Task: estimate the HSE06 result for rhombohedral Au2Ta2C (R-3m).
Answer: volume 15.3 Å³/atom

Task: estimate the SCAN result for hexagonal Sc2PSb (P6_3/mmc).
Answer: volume 21.9 Å³/atom

Task: estimate the r2SCAN result for cubic TaRb3S4 (I-43m) (keeping the Rb3TaSe4 lattice).
Answer: mean electron mass 0.95 m_e

Task: estimate the HSE06 result for rhombohedral Al5GaInAs7 (R3m).
Answer: density 4.226 g/cm³, mean distance to the nearest neighbour 2.468 Å, lattice constant a 4.060 Å, lattice constant c 69.69 Å and mean distance from the As site to its 4 nearest neighbours 2.488 Å